Calculated properties

Within r2SCAN+rVV10, Ca-doped monoclinic Hf0.5Zr0.5O2 (P21/c) with Ca on 3.12% of cation sites and charge-compensating vacancies on 1.56% of O sites (in-plane cell vectors of the polar phase's (001) plane scaled by +3% biaxial strain, own orientation of lowest energy, one special quasi-random Zr16Hf15CaO63 cell) is found to have a mean Bader charge of Ca of 1.57 e, a mean Bader charge of Hf of 2.72 e, a mean Bader charge of Zr of 2.68 e and a mean Bader charge of O of -1.35 e.